Simulation summary

La$_{3}$AgGa$_{2}$ (P4/mmm, #123) by DFT-r2SCAN => stiffness matrix element C$_{11}$ 76.8 GPa, stiffness matrix element C$_{12}$ 35.2 GPa, stiffness matrix element C$_{13}$ 48.1 GPa, stiffness matrix element C$_{33}$ 74.3 GPa, stiffness matrix element C$_{44}$ 26.5 GPa, stiffness matrix element C$_{66}$ 38.7 GPa
Sc$_{3}$Co$_{8}$Ga (R3m, #160) by DFT-r2SCAN => plasma energy ħω_p 2.81 eV, rms band velocity at the Fermi level 2.02 ×10⁵ m/s, ρ·λ 15.5 ×10⁻¹⁶ Ω m², lowest Drude plasma frequency 2.62 eV, maximum Drude plasma frequency 3.15 eV, ρ$_{0λ}$ along the best axis 14.6 ×10⁻¹⁶ Ω m²
cubic PbHfO3 (Pm-3m) by DFT-r2SCAN => calculated dE_g^dir/d ln V -0.56 eV, modulus of hydrostatic compression 179 GPa [experiment: PbHfO3 (orthorhombic perovskite, Pbam): bulk modulus 142 GPa]
TiFeRh$_{6}$ (P4/mmm, #123) by DFT-r2SCAN => ⟨V$_{Bader}$⟩(Ti) 8.8 Å³, ⟨V$_{Bader}$⟩(Fe) 10.0 Å³, ⟨V$_{Bader}$⟩(Rh) 15.2 Å³